Simulation summary

PBEsol (partly with r2SCAN force constants) + T-matrix and Boltzmann transport run on 3C-SiC, As-for-C substitution, charge state +1, free-carrier scattering neglected, defect concentration 1 × 10²⁰ cm⁻³, T = 300 K, RTA (remark: the same calculation in r2SCAN missed its lab check on dopants that give free carriers; the defect's scattering is probably a little low; may not be converged in the phonon mesh) finished: frequency at which the cumulative κL reaches 50% of its total = 2.6 THz, phonon mean free path at 50% cumulative thermal conductivity = 980 nm
PBE0-D3(BJ) run on gas-phase reaction RuCl3 → RuCl2 + Cl (remark: not checked against measurements; spin-orbit coupling is treated only roughly) finished: ΔHr(T = 298 K) = 242.4 kJ mol⁻¹, ΔrS(298 K, 1 bar) = 103 J/(mol K)
DLPNO-CCSD(T)/CBS//B3LYP-D4 plus ωB97M-V/SMD solvation run on the aqueous cleavage of the Si-Ge bond of SiH(OH)2-GeH3 (a cluster model of SiGe) by OH⁻, 3 further explicit waters, etchant at 1 mol/L, associative path (remark: this method missed its lab check; in ωB97M-V/SMD it lies below a neighboring minimum, so is no barrier from that side) finished: relative free energy of TS2 at 25 °C (Si-Ge cleavage, separated reactants taken as zero) = 2.8 kJ mol⁻¹
ωB97M-V//ωB97X-D3(BJ) run on cleavage of the SF3Br–F bond in gas-phase SF4Br (remark: not checked against measurements; a species has a lower, rearranged form; the neutral has a lower form) finished: ΔE_diss(0 K) = 1.44 eV
binary-encounter-Bethe (BEB) theory on Hartree-Fock orbitals with an ωB97M-V threshold run on gaseous Sb(OMe)3, name: trimethoxoantimony (remark: not checked against measurements) finished: total electron-impact ionization cross section at 70 eV = 16.1 Å², total electron-impact ionization cross section at 100 eV = 16.0 Å², total electron-impact ionization cross section at 200 eV = 13.2 Å², total electron-impact ionization cross section at 500 eV = 7.91 Å², total electron-impact ionization cross section at 1000 eV = 4.84 Å²
optB88-vdW//r2SCAN+rVV10 run on H/Si(110) (1 H on each first-layer Si), reaction Si-H* + SiH3Cl → Si-Cl* + SiH4, cell footprint 1.25 nm² (remark: r2SCAN+rVV10 missed its lab check on barriers) finished: ΔE‡ (from the adsorbed state) = 1.79 eV, transition-state energy relative to the separated reactants = 1.50 eV
optB88-vdW//rev-vdW-DF2 run on an adlayer of atomic N on Si-terminated TaSi2(10-12), 1.53 nm² cell (remark: not checked against measurements) finished: average formation energy per adsorbate at a coverage of 0.7 nm⁻², relative to gas-phase N2 = -1.45 eV, average formation energy per adsorbate at a coverage of 2.0 nm⁻², relative to gas-phase N2 = -1.41 eV
rev-vdW-DF2 run on reaction Sc(Me-amd)Cp2* → Sc(CH3NC(CH3)NCH2)Cp2* + H* on Al/Sc-terminated Al3Sc(111), Me-amd: N,N'-dimethylacetamidinate (remark: this method missed its lab check) finished: activation energy from the adsorbed reactant = 1.26 eV, TS energy vs. gas-phase reactant = 0.01 eV
one-shot HSE06 on r2SCAN+rVV10 orbitals and geometries run on a free-standing (111) film of 8 cation layers cut from monoclinic (P21/c) ZrO2, with 4 × (O replaced by 2 F) on each face per 49 Å² cell (remark: not checked against measurements; the k-mesh can miss a band edge) finished: E_vac − E_VBM averaged over both surfaces = 10.54 eV, E_vac − E_CBM averaged over both faces = 5.16 eV, calculated band gap (counting any surface states) = 5.4 eV
r2SCAN run on reduced-density amorphous InGaZnO4 (ρ = 4.75 g cm⁻³), O atom (neighbours Ga at 1.84 Å (which has 4 O), In at 2.09 Å (4 O), In at 2.14 Å (5 O); 2.75 Å from the defect) at an O vacancy (charge +2; the missing O was bonded to 2 In and 1 Ga; nearest metals In at 2.1 Å, In at 2.3 Å, Ga at 2.7 Å, Ga at 3.3 Å and Ga at 3.9 Å) (remark: not checked against measurements; a learned potential made the glass; without the cell's charged background, about 0.2 eV higher per unit of positive charge; with the core hole its sign may differ) finished: initial-state oxygen 1s core-electron binding energy minus its mean value in the film without defects = 0.25 eV, initial-state O 1s core-level binding energy shift relative to the same atom in the defect-free structure = 0.41 eV
LAK on r2SCAN geometries run on β-Ga2O3:B (C2/m) with [B] = 3.2×10²¹ cm⁻³ (8.33% of the Ga sites), neutral dopant in a periodic supercell, site coordinated by 4 O, undoped r2SCAN lattice parameters, without SOC (remark: not checked against measurements) finished: doping-induced shift of the lowest sublevel of the split valence band edge = -0.084 eV, share of the valence-band-edge spectral weight in the lowest split level = 7 %, Ev(doped) − Ev(undoped) for the second-lowest sublevel of the split edge = -0.026 eV, SW of the 2nd-lowest VBM sublevel = 78 %
r2SCAN molecular dynamics run on clean Pt(111), one impact of a neutral 4 eV Xe atom, incident angle 45° (0° = normal), undeflected path 1.34 Å from one Pt and 1.03 Å from a second, both in the top layer, sample at 0 K, depths referenced to the topmost host atom, negative outward (remark: one trajectory, not a mean) finished: potential energy gained by the system at time 166.1 fs = 1.72 eV, potential energy gained by the system at time 172.1 fs = 1.70 eV, potential energy gained by the system at time 250.1 fs = 1.22 eV, potential energy gained by the system at time 286.1 fs = 1.27 eV, potential energy gained by the system at time 322.1 fs = 1.03 eV, potential energy gained by the system at time 394.1 fs = 0.43 eV